[MACE-MPA-0 (machine-learned potential)] tetragonal CuBiOTe (space group P4/nmm, #129): formation energy = -0.6 eV/atom
[LAK] GaBP2 (space group R3m): calculated band gap = 1.1 eV
[GGA-PBE] Sn2SiGe3 (space group P3m1): lattice constant a = 4.248 Å, lattice constant c = 10.45 Å, density = 4.917 g/cm³, mean distance to the nearest neighbour = 2.576 Å, shortest distance between two atoms other than H = 2.500 Å
[BLYP] trigonal ordered CdSe₀.₅Te₀.₅(112̄0) surface (space group P3m1, #156), film thickness 8.9 Å (remark: doubtful: it includes the strain energy of another functional's geometry): surface energy = 0.1 J/m2